Calculations on an N atom (bonded to 2 H and N; donating an H bond to N) of intact adsorbed N2H4 on amorphous Si3N4 with 4.3 NH2 and 4.3 NH per nm² (coverage 0.86 per nm²) with HSE06 ΔSCF on r2SCAN+rVV10 geometries (remark: its lab check passed, but had no case like this; one small patch, and a learned potential made the glass; the surface is metastable, as it has a lower form) yield a N 1s BE (vs. E_vac of the adsorbate-free surface, one-point calibration to experiment) of 404.56 eV and a ΔEB(N 1s) relative to the substrate line of 3.48 eV.